DFT results

Mg3Pd2Y [#71] / r2SCAN / occupation n_4d per Y atom: 2.2 / occupied Y 4d band center relative to the Fermi level: -2.26 eV / occupation n_4d per Pd atom: 9.6 / occupied Pd 4d band center relative to the Fermi level: -3.35 eV
Bi5Ce2Rh3 [#36] / r2SCAN / occupation n_5d per Ce atom: 2.1 / occupied Ce 5d band center relative to the Fermi level: -2.80 eV / occupation n_4f per Ce atom: 1.2 / occupied Ce 4f band center relative to the Fermi level: -0.60 eV / occupation n_4d per Rh atom: 8.5 / occupied Rh 4d band center relative to the Fermi level: -2.50 eV
C3H10HgI3N [P21/c] / r²SCAN+rVV10 / occupation n_2p per N atom: 2.9 / centre of gravity of the occupied N 2p states with respect to the top of the valence band: -7.28 eV / occupation n_1s per H atom: 0.6 / centre of gravity of the occupied H 1s states with respect to the top of the valence band: -5.68 eV / occupation n_5d per Hg atom: 10 / centre of gravity of the occupied Hg 5d states with respect to the top of the valence band: -5.80 eV
BaNiO6SrW [#216] / r²SCAN+U / occupation n_5p per Ba atom: 5.9 / centre of gravity of the occupied Ba 5p states with respect to the top of the valence band: -10.06 eV / occupation n_3d per Ni atom: 8.2 / centre of gravity of the occupied Ni 3d states with respect to the top of the valence band: -2.32 eV / occupation n_5d per W atom: 3.0 / centre of gravity of the occupied W 5d states with respect to the top of the valence band: -4.08 eV
AuCoLa8Rh2 [#10] / r2SCAN / occupation n_4d per Rh atom: 8.3 / occupied Rh 4d band center relative to the Fermi level: -2.89 eV / occupation n_5d per Au atom: 9.5 / occupied Au 5d band center relative to the Fermi level: -5.28 eV
Hf3N8Sc3Ti [#166] / r2SCAN / occupation n_2p per N atom: 4.2 / occupied N 2p band center relative to the Fermi level: -3.92 eV
KScUSe5 [Cmcm] / r²SCAN+rVV10 / occupation n_3p per K atom: 6.0 / centre of gravity of the occupied K 3p states with respect to the top of the valence band: -13.93 eV / occupation n_3d per Sc atom: 1.6 / occupation n_6d per U atom: 2.5 / occupation n_5f per U atom: 2.9 / centre of gravity of the occupied U 5f states with respect to the top of the valence band: -0.74 eV
Na2UF6 [P321] / r²SCAN+U / occupation n_6d per U atom: 1.2 / centre of gravity of the occupied U 6d states with respect to the top of the valence band: -5.49 eV / occupation n_5f per U atom: 2.5 / centre of gravity of the occupied U 5f states with respect to the top of the valence band: -1.00 eV / occupation n_2p per F atom: 5.6 / centre of gravity of the occupied F 2p states with respect to the top of the valence band: -4.33 eV
BaEuNaO9Si3 [#19] / r2SCAN / occupation n_5p per Ba atom: 5.9 / centre of gravity of the occupied Ba 5p states with respect to the top of the valence band: -10.30 eV / occupation n_5d per Eu atom: 1.1 / centre of gravity of the occupied Eu 5d states with respect to the top of the valence band: -3.05 eV / occupation n_4f per Eu atom: 6.2 / centre of gravity of the occupied Eu 4f states with respect to the top of the valence band: -0.79 eV
PtZnSb [F-43m] / r2SCAN / occupation n_5p per Sb atom: 3.6 / occupied Sb 5p band center relative to the Fermi level: -3.93 eV
AuNi3Pd2Se8 [#160] / r2SCAN / occupation n_3d per Ni atom: 8.6 / occupied Ni 3d band center relative to the Fermi level: -2.74 eV / occupation n_4d per Pd atom: 8.9 / occupied Pd 4d band center relative to the Fermi level: -3.45 eV / occupation n_5d per Au atom: 9.5 / occupied Au 5d band center relative to the Fermi level: -4.46 eV
LaRuSn2 [#63] / r2SCAN / occupation n_5s per Sn atom: 1.3 / occupied Sn 5s band center relative to the Fermi level: -7.70 eV / occupation n_5p per Sn atom: 2.6 / occupied Sn 5p band center relative to the Fermi level: -2.73 eV
Eu3F4S2 [#139] / r2SCAN / occupation n_2p per F atom: 5.5 / occupied F 2p band center relative to the Fermi level: -5.50 eV
Nd2Tl [P63/mmc] / r2SCAN / occupation n_5d per Nd atom: 2.1 / occupied Nd 5d band center relative to the Fermi level: -1.15 eV / occupation n_6s per Tl atom: 1.3 / occupied Tl 6s band center relative to the Fermi level: -6.56 eV / occupation n_6p per Tl atom: 2.3 / occupied Tl 6p band center relative to the Fermi level: -1.30 eV
Sc4Ag3Ga [R-3m] / r2SCAN / occupation n_4p per Ga atom: 3.0 / occupied Ga 4p band center relative to the Fermi level: -2.17 eV
Mn4O13Sr7 [#14] / r²SCAN+U / occupation n_3d per Mn atom: 5.0 / centre of gravity of the occupied Mn 3d states with respect to the top of the valence band: -3.34 eV / occupation n_2p per O atom: 5.2 / centre of gravity of the occupied O 2p states with respect to the top of the valence band: -2.31 eV